Relaxed structures from a DFT study of the reaction SiH4* + Br* → SiH3* + HBr* on Si-terminated NbSi2(10-12) precovered with 6.5 Br per nm²

They can include metastable forms and reference structures, such as a clean host or a free molecule. Learned potentials proposed many of the starting structures, and made any amorphous part.

A slab (Br10Nb27Si60), relaxed in rev-vdW-DF2 with the first 45 atoms held:
97
Lattice="14.3393 0 0 -4.658 10.7008 0 0 0 25" pbc="T T F"
Si 10.837 1.617 6
Si 6.56 2.243 6.037
Si -0.275 5.184 6
Si 9.787 5.81 6.037
Si 2.952 8.751 6
Si -1.325 9.377 6.037
Si 13.782 0.504 6.487
Si 2.67 4.071 6.487
Si 5.897 7.638 6.487
Nb 8.364 0.541 6.881
Si 4.105 1.081 6.863
Nb 11.592 4.108 6.881
Si 7.332 4.648 6.863
Nb 0.479 7.674 6.881
Si 10.559 8.215 6.863
Nb 0.284 2.986 7.313
Nb 3.511 6.553 7.313
Nb 6.738 10.12 7.313
Nb 1.702 0.082 7.744
Nb 4.929 3.648 7.744
Nb 8.156 7.215 7.744
Si 9.119 3.031 7.763
Si -1.993 6.598 7.763
Si 1.234 10.165 7.763
Si 12.238 1.901 8.138
Si 1.126 5.468 8.138
Si 4.353 9.035 8.138
Si 6.803 2.023 8.588
Si 2.526 2.649 8.626
Si 10.03 5.59 8.588
Si 5.753 6.216 8.626
Si -1.082 9.157 8.588
Si 8.981 9.783 8.626
Si 9.748 0.911 9.076
Si -1.364 4.478 9.076
Si 1.863 8.045 9.076
Nb 4.331 0.947 9.47
Si 0.071 1.487 9.451
Nb 7.558 4.514 9.47
Si 3.298 5.054 9.451
Nb 10.785 8.081 9.47
Si 6.525 8.621 9.451
Nb 10.589 3.393 9.901
Nb -0.523 6.96 9.901
Nb 2.704 10.526 9.901
Si 5.087 3.421 10.326
Nb 0.893 4.067 10.348
Si 8.339 6.995 10.314
Nb 4.119 7.627 10.278
Si -2.801 10.58 10.335
Nb 12.016 0.51 10.376
Si 8.187 2.302 10.714
Si 11.388 5.853 10.701
Si 0.337 9.418 10.698
Si 1.749 6.662 11.122
Si 9.243 9.548 11.11
Si 4.973 10.215 11.148
Si 2.69 2.412 11.243
Si 12.85 3.108 11.227
Si 5.933 5.963 11.179
Si 5.713 1.312 11.733
Si 8.922 4.862 11.723
Si -2.127 8.494 11.689
Nb 0.274 1.358 12.014
Nb 3.561 4.984 11.965
Nb 6.74 8.503 12.013
Si 10.286 1.891 12.125
Si -0.792 5.412 12.051
Si 2.616 8.998 12.107
Nb 3.364 0.184 12.417
Nb 6.582 3.768 12.432
Nb 9.786 7.341 12.444
Nb 7.948 0.801 12.849
Nb 0.159 7.896 12.83
Nb 11.103 4.493 12.945
Si 4.407 7.433 12.881
Si 1.267 4.693 12.98
Si 4.239 2.763 13.1
Si 7.394 6.292 13.087
Si 8.072 10.416 13.136
Si 12.312 2.002 13.322
Si -3.701 9.845 13.341
Si -2.182 6.799 13.428
Si 5.061 9.799 13.534
Si 1.03 10.182 13.472
Si 8.825 3.091 13.749
Si 2.325 6.729 13.884
Br 0.824 2.804 14.318
Br 3.646 1.398 14.948
Br 6.259 5.176 14.863
Br 9.704 6.092 14.894
Br 12.12 3.46 15.264
Br -1.028 7.53 15.309
Br 6.849 0.221 15.356
Br -3.953 9.901 15.663
Br 8.834 2.934 16.06
Br 2.676 6.277 16.097
